With DFT-r2SCAN, we obtain for N substituting for O, with H added, near the a-HfO2/a-InGa3Zn2O8 interface (0.6 Å into the amorphous InGa3Zn2O8 from interface 1) (remark: one site in one model; not checked against measurements) a binding energy of H relative to a free H atom (positive if bound), charge state 0 before and after binding of 4.57 eV.
With DFT-r2SCAN, we obtain for the H-decorated V_O near the interface between Al2O3 and GaN(0001) (1.1 Å into the amorphous Al2O3 from interface 1, the Ga face, (0001), of GaN against Al2O3) (remark: one site in one model; not checked against measurements) a binding energy of H relative to a free H atom (positive if bound), charge state 0 before and after binding of 2.20 eV.
With HISS, we obtain for nitrogen substituting for carbon with added hydrogen close to the interface of SiO2 with the (0001) and (000-1) faces of 4H-SiC (3.9 Å into the 4H-SiC from interface 1, the Si face, (0001), of 4H-SiC against SiO2) (remark: one site in one model; the passivant doesn't stay bonded at the defect; its depth differs with its charge; not checked against measurements) a hydrogen binding energy referenced to the isolated atom (εF = E_VBM of 4H-SiC, positive if favorable) of 1.55 eV.
Calculations on Al on Ga's site with added H near the interface of amorphous Al2O3 on β-Ga2O3(-201) (7.0 Å into the β-Ga2O3 from interface 1) with DFT-HSE06 (remark: one site in one model; its depth differs with its charge; not checked against measurements) yield a binding energy (positive if bound) relative to a free H atom (Fermi level at the VBM of β-Ga2O3) of 5.32 eV, a binding energy (positive if bound) relative to a free H atom (Fermi level at mid-gap of β-Ga2O3) of 3.22 eV and a binding energy (positive if bound) relative to a free H atom (Fermi level at the CBM of β-Ga2O3) of 1.13 eV.
With DFT-r2SCAN, we obtain for N on O's site with added H near the interface of amorphous Al2O3 on amorphous InGaZnO4 (6.6 Å into the amorphous InGaZnO4 from interface 2) (remark: one site in one model; includes a wider rearrangement of the stack; an unsure charge correction; the passivant doesn't stay bonded at the defect; its depth differs with its charge; not checked against measurements) a H binding energy with EF at the valence band edge of a-InGaZnO4 (free-atom reference, positive = bound) of 4.75 eV and a H binding energy with EF at midgap of a-InGaZnO4 (free-atom reference, positive = bound) of 3.99 eV.
Calculations on the P_Ge–H complex near the Ge(001)/GeO2 interface (3.6 Å into the Ge from interface 1) with DFT-HSE06 (remark: one site in one model; the passivant doesn't stay bonded at the defect; not checked against measurements) yield a binding energy of H relative to a free H atom (positive if bound), charge state -1 before and after binding of 1.34 eV.
Calculations on an O vacancy with added H near the interface of amorphous HfO2 on amorphous Al2O3 (5.0 Å into the amorphous Al2O3 from interface 1) with HISS (remark: one site in one model; the defect moves or rebonds away from this site; an unsure charge correction; a lower structure may be missing; the passivant doesn't stay bonded at the defect; includes a wider rearrangement of the stack; its depth differs with its charge; not checked against measurements) yield a H binding energy with EF at the valence band edge of a-HfO2 (free-atom reference, positive = bound) of 5.88 eV and a H binding energy with EF at midgap of a-HfO2 (free-atom reference, positive = bound) of 2.70 eV.
Calculations on the oxygen vacancy with added hydrogen near the interface between Si4O5N2 and (001) silicon (4.7 Å into the amorphous Si4O5N2 from interface 1) with HISS (remark: one site in one model; the defect moves or rebonds away from this site; its rebonding leaves an atom further out short of a bond; not checked against measurements) yield a binding energy of H relative to a free H atom (positive if bound), charge state +1 before and after binding of 3.31 eV, a H binding energy with respect to the isolated atom, Fermi energy at the valence-band edge of Si (positive if binding is favourable) of 3.31 eV and a binding energy referenced to a single H atom in vacuum (Fermi level midway between the Si VBM and CBM, positive for exothermic binding) of 3.31 eV.
Calculations on an N vacancy with added H near the interface of Si3N4 on Si(001) (2.1 Å into the amorphous Si3N4 from interface 1) with DFT-r2SCAN (remark: one site in one model; includes a wider rearrangement of the stack; the defect moves or rebonds away from this site; not checked against measurements) yield a binding energy of H relative to a free H atom (positive if bound), charge state 0 before and after binding of 5.07 eV, a binding energy of H relative to a free H atom (positive if bound), charge state -1 before and after binding of 4.13 eV, a binding energy referenced to a single H atom in vacuum (Fermi level midway between the Si VBM and CBM, positive for exothermic binding) of 5.07 eV and a H detachment energy to a free atom (electron chemical potential at the Si conduction band bottom, positive if bound) of 5.07 eV.
With DFT-HSE06, we obtain for W substituting for Ga, with H added, near the a-HfO2/a-InGaZnO4 interface (1.4 Å into the amorphous InGaZnO4 from interface 1) (remark: one site in one model; includes a wider rearrangement of the stack; not checked against measurements) a binding energy of H relative to a free H atom (positive if bound), charge state +3 before and after binding of 2.03 eV and a binding energy of H relative to a free H atom (positive if bound), charge state +2 before and after binding of 2.95 eV.
With DFT-HSE06, we obtain for N on Ge's site with added H near the interface of pseudomorphic Si0.5Ge0.5 on Si(001) (3.1 Å into the Si0.5Ge0.5 from interface 1) (remark: one site in one model; the passivant doesn't stay bonded at the defect; not checked against measurements) a binding energy of H relative to a free H atom (positive if bound), charge state 0 before and after binding of 2.61 eV, a H binding energy Eb (free-atom reference, EF at the Si0.5Ge0.5 VBM, positive = bound) of 2.60 eV and a H binding energy relative to the gas-phase atom (positive when bound, EF midway between the VBM and CBM of Si0.5Ge0.5) of 2.57 eV.
Calculations on Fe-for-Ga substitution with extra H near the interface of a-SiO2 capping a-InGaZnO4 (model 2) (4.1 Å into the amorphous InGaZnO4 from interface 1) with DFT-HSE06 (remark: one site in one model; includes a wider rearrangement of the stack; an unsure charge correction; not checked against measurements) yield a binding energy of H relative to a free H atom (positive if bound), charge state +2 before and after binding of 4.82 eV, a binding energy of H relative to a free H atom (positive if bound), charge state +1 before and after binding of 4.58 eV and a H binding energy with EF at the valence band edge of a-InGaZnO4 (free-atom reference, positive = bound) of 4.82 eV.
With HISS, we obtain for O vacancy with added H near the amorphous Al2O3/amorphous InGaZn4O7 interface (0.4 Å into the amorphous Al2O3 from interface 2) (remark: one site in one model; the defect moves or rebonds away from this site; the passivant doesn't stay bonded at the defect; includes a wider rearrangement of the stack; not checked against measurements) a binding energy of H relative to a free H atom (positive if bound), charge state +1 before and after binding of 2.86 eV.
With DFT-r2SCAN, we obtain for As on Ga's site with added H near the interface of Al2O3 on cation-terminated In0.5Ga0.5As(001) (3.1 Å into the In0.5Ga0.5As from interface 1, the upper cation-terminated (001) face of In0.5Ga0.5As against Al2O3) (remark: one site in one model; the passivant doesn't stay bonded at the defect; not checked against measurements) a binding energy of H relative to a free H atom (positive if bound), charge state +1 before and after binding of 2.10 eV, a H binding energy Eb (free-atom reference, EF at the In0.5Ga0.5As VBM, positive = bound) of 2.10 eV, a H binding energy relative to the gas-phase atom (positive when bound, EF midway between the VBM and CBM of In0.5Ga0.5As) of 2.10 eV and an energy cost of removing the bound H as a free atom with EF at the conduction band edge of In0.5Ga0.5As of 2.10 eV.
With DFT-HSE06, we obtain for N on Si's site with added H near the interface of pseudomorphic Si0.75Ge0.25 on Si(001) (7.9 Å into the Si0.75Ge0.25 from interface 1) (remark: one site in one model; the passivant doesn't stay bonded at the defect; not checked against measurements) a binding energy of H relative to a free H atom (positive if bound), charge state 0 before and after binding of 2.69 eV, a H binding energy Eb (free-atom reference, EF at the Si0.75Ge0.25 VBM, positive = bound) of 2.53 eV, a H binding energy relative to the gas-phase atom (positive when bound, EF midway between the VBM and CBM of Si0.75Ge0.25) of 2.69 eV and an energy cost of removing the bound H as a free atom with EF at the conduction band edge of Si0.75Ge0.25 of 2.35 eV.
With DFT-r2SCAN, we obtain for the H-decorated C_O defect in the near-interface region of a-Al2O3 on bixbyite In2O3(001) (0.4 Å into the amorphous Al2O3 from interface 1) (remark: one site in one model; includes a wider rearrangement of the stack; the defect moves or rebonds away from this site; not checked against measurements) a binding energy of H relative to a free H atom (positive if bound), charge state +4 before and after binding of 1.85 eV.
Calculations on As on Si's site with added H near the interface of SiO2 on Si0.75Ge0.25(001) strained to Si (3.5 Å into the Si0.75Ge0.25 from interface 1) with HISS (remark: one site in one model; the passivant doesn't stay bonded at the defect; its depth differs with its charge; not checked against measurements) yield a H binding energy relative to the gas-phase atom (positive when bound, EF midway between the VBM and CBM of Si0.75Ge0.25) of 1.12 eV and an energy cost of removing the bound H as a free atom with EF at the conduction band edge of Si0.75Ge0.25 of 1.71 eV.